tetragonal Mo5CuAl2 (#115), point defect V(Mo) (q = 0) (next to 4 Al, 2 Cu and 8 Mo), 32-atom cell, from the pure elements by HSE06 (remark: doubtful: it includes the strain energy of another functional's geometry) → formation energy E_f 2.26 eV
NbMoS3Se (Cm), sheet, 1 layer by r2SCAN+D3(BJ) → maximum spin magnetic moment on a single atom 0.001 Bohr magnetons
B2 NiMn (Pm-3m), Ge substituting for Mn, 1 in 16 by r2SCAN → substitution energy E_sub 0.35 eV
LaPdP (P63/mmc) by r2SCAN (remark: doubtful) → electronic DOS in a window of about ±0.4 eV centered on the Fermi energy 0.300 states/eV per atom
monoclinic SrPdIn4 (#11), point defect Y(Sr), 1 in 4 by SG4 → electronic DOS in a window of about ±0.4 eV centered on the Fermi energy 0.376 states/eV per atom
tetragonal BaLa4 (#139), point defect V(La) (q = 0) (next to 4 Ba and 8 La), 25-atom cell, La-rich by PBEsol → formation energy E_f 1.33 eV
Al8Si (I4/mmm), (101) surface, 3.6 Å film by HSE12 (remark: doubtful) → electronic DOS in a window of about ±0.2 eV centered on the Fermi energy 0.586 states/eV per atom
cubic MgHfRhGa (#216) by WC → electronic DOS in a window of about ±0.4 eV centered on the Fermi energy 0.449 states/eV per atom
tetragonal AgCu2PSe4 (#121), point defect Mn(Cu), 1 in 8 by PBEsol → total spin magnetic moment of the cell 4.074 Bohr magnetons, maximum spin magnetic moment on a single atom 3.620 Bohr magnetons
orthorhombic HgZnS2 (#26), point defect Cd(Hg), 12.5% Cd by r2SCAN → calculated width of the largest electronic gap close to E_F 1.082 eV, calculated HOMO-LUMO gap 1.082 eV
CuAl2O4 (I41/amd), In substituting for Cu, 1 in 4 by PBEsol → electronic DOS in a window of about ±0.4 eV centered on the Fermi energy 0.383 states/eV per atom, spin polarisation near the Fermi level -68.38 %, total spin magnetic moment of the cell 1.998 Bohr magnetons, maximum spin magnetic moment on a single atom 0.510 Bohr magnetons
orthorhombic MgCu2SiS4 (#31), point defect Hf(Cu), 1 in 8 by PBEsol → substitution energy E_sub 1.48 eV
tetragonal SrRuSi3 (#107) by PET-OMAD-S (machine-learned potential) → lowest optical phonon frequency at Γ (imaginary shown as negative) 136.2 cm^-1
Mg2Rh5B2Ge (P4/mbm) by SG4 → electronic DOS in a window of about ±0.4 eV centered on the Fermi energy 0.230 states/eV per atom
orthorhombic NbW2 (#65) by HSE06 → electronic DOS in a window of about ±0.2 eV centered on the Fermi energy 0.365 states/eV per atom
monoclinic Ge2SeTe (#11), nanosheet, 2 layers by rev-vdW-DF2 → EA 4.05 eV